DFT results

crystal	symmetry	system	method	remark	result	observed
Ni2AuAgPb4	P2/m	-	r2SCAN meta-GGA	doubtful	D(E) averaged from about 0.2 eV below to about 0.2 eV above E_F 0.572 states/eV per atom	-
Cu1 La1 O3	Pm-3m	-	rSCAN	-	D(E) averaged from about 0.2 eV below to about 0.2 eV above E_F 0.215 states/eV per atom	-
Co1 Fe4 Ni1 Pd2	I4/mmm	(001) biaxial strain, ε_∥ = +2.4%, ε_⊥ = 0	HSE06 hybrid DFT	-	D(E) averaged from about 0.2 eV below to about 0.2 eV above E_F 0.349 states/eV per atom; spin polarization near E_F -54.00 %; maximum local spin moment 3.331 μB	-
Ir3CuAl3	R3m	-3.6% biaxial strain in the (10-10) plane, other dimensions held	DFT (PBEsol)	-	D(E) averaged from about 0.2 eV below to about 0.2 eV above E_F 0.564 states/eV per atom; strain energy per atom 61.99 meV per atom; ⟨σ_∥⟩ (tension positive) -21.72 GPa	-
Pt7 V1	Fm-3m	-	PBEsol+SOC	-	D(E) averaged from about 0.2 eV below to about 0.2 eV above E_F 1.365 states/eV per atom; maximum local spin moment 1.241 μB; largest single-atom μ_orb (magnitude) 0.062 μB	-
Fe3 Mn2 Pd3	Pmmm	(001) plane strained biaxially by -1.6%	r2SCAN meta-GGA	not the ground state	D(E) averaged from about 0.2 eV below to about 0.2 eV above E_F 0.565 states/eV per atom; spin polarization near E_F -56.52 %; maximum local spin moment 3.957 μB; strain energy per atom 5.089 meV per atom; ⟨σ_∥⟩ (tension positive) -3.822 GPa	-
C2 In2 Ti1 V3	P3m1	-	MVS	-	D(E) averaged from about 0.2 eV below to about 0.2 eV above E_F 0.581 states/eV per atom	-
B3 Mn2	P63/mmc	-	DFT (PBEsol)	-	D(E) averaged from about 0.2 eV below to about 0.2 eV above E_F 0.516 states/eV per atom	-
iron telluride	P63/mmc	-	DFT (PBEsol)	-	D(E) averaged from about 0.2 eV below to about 0.2 eV above E_F 0.845 states/eV per atom; mean magnitude of the group velocity on the Fermi surface 3.462 10⁵ m/s; spin polarization near E_F -6.06 %; maximum local spin moment 1.488 μB	FeTe (P4/nmm): ordered moment 2 μB (for Fe, approximate value, slight excess Fe, neutron diffraction)
Co1 Mo1 Nb1 Ru1	F-43m	-	AM05	-	D(E) averaged from about 0.2 eV below to about 0.2 eV above E_F 1.593 states/eV per atom; mean magnitude of the group velocity on the Fermi surface 1.922 10⁵ m/s; spin polarization near E_F -29.72 %; maximum local spin moment 0.547 μB	-
Co3 Fe1 Sc4	P4/mmm	-	PBEsol+SOC	doubtful	D(E) averaged from about 0.2 eV below to about 0.2 eV above E_F 0.661 states/eV per atom	-
Ga2 Mn1	P4/mmm	-	SCAN	-	D(E) averaged from about 0.2 eV below to about 0.2 eV above E_F 0.381 states/eV per atom; mean magnitude of the group velocity on the Fermi surface 6.194 10⁵ m/s; spin polarization near E_F -5.13 %; maximum local spin moment 2.362 μB	-
cubic niobium carbide	-	(110) plane strained biaxially by -1.6%	DFT-LDA	-	D(E) averaged from about 0.2 eV below to about 0.2 eV above E_F 0.362 states/eV per atom; mean magnitude of the group velocity on the Fermi surface 8.080 10⁵ m/s	-
Mn1 Nb5	P4/mmm	-	DFT-LDA	-	D(E) averaged from about 0.2 eV below to about 0.2 eV above E_F 0.963 states/eV per atom	-
As1 In5 Sb4	R3m	-	optB88-vdW	-	D(E) averaged from about 0.2 eV below to about 0.2 eV above E_F 0.055 states/eV per atom	-
Al1 O1 Sb1 Zn1	P4/nmm	-	r2SCAN meta-GGA	-	D(E) averaged from about 0.2 eV below to about 0.2 eV above E_F 0.344 states/eV per atom	-
Ge1 Pt1 Zn2	P63/mmc	(0001) plane strained biaxially by -1.5%	DFT-LDA	-	D(E) averaged from about 0.2 eV below to about 0.2 eV above E_F 0.188 states/eV per atom	-
CoNiCl6	P-31m	+3% uniaxial strain along [0001], other dimensions held	DFT-LDA	doubtful: the average over energy may be far from the value at the Fermi level itself, and can even change the other way	D(E) averaged from about 0.2 eV below to about 0.2 eV above E_F 0.535 states/eV per atom	-
Ge1 Sn1	C2/m	(010) biaxial strain, ε_∥ = -3.6%, ε_⊥ = 0	revTPSS	-	D(E) averaged from about 0.2 eV below to about 0.2 eV above E_F 0.383 states/eV per atom; strain energy per atom 34.43 meV per atom; ⟨σ_∥⟩ (tension positive) -7.775 GPa	-
Pd5 Sb1 Zn1	P4/mmm	-	DFT-LDA	doubtful	D(E) averaged from about 0.2 eV below to about 0.2 eV above E_F 0.491 states/eV per atom	-
Al2 Fe4 Mn1	R-3m	pressurized to 2 GPa	DFT (PBEsol)	doubtful	D(E) averaged from about 0.2 eV below to about 0.2 eV above E_F 1.021 states/eV per atom	-
Al3 As1 N2	I-4m2	(001) plane strained biaxially by +1.5%	DFT-LDA	-	D(E) averaged from about 0.2 eV below to about 0.2 eV above E_F 0.052 states/eV per atom; strain energy per atom 0.860 meV per atom; ⟨σ_∥⟩ (tension positive) 1.303 GPa	-
AlCu5	P2/m	on the lattice of NiCu5	DFT (PBEsol)	-	D(E) averaged from about 0.2 eV below to about 0.2 eV above E_F 0.299 states/eV per atom	-
Cu1 Fe2 Nb3	P4/mmm	with the lattice vectors of Hf3Fe2Cu	MS-PBEl	-	D(E) averaged from about 0.2 eV below to about 0.2 eV above E_F 1.025 states/eV per atom; spin polarization near E_F 33.62 %; maximum local spin moment 1.653 μB	-